DFT results

## bare GaAs(110), surface As atom (bonded to 3 Ga, and to Si of the adsorbate; 0.4 Å below the adsorbate-free surface's top heavy atom) beside reacted Si2Cl6 (split into Cl5Si2 (on As) and Cl (on Ga)), coverage 0.74 per nm²
r²SCAN+rVV10 results
remark: other products may be lower
min. As-Ga bond distance: 2.46 Å
longest As–Ga bond length: 2.55 Å
r(As_surf–Si_ads): 2.32 Å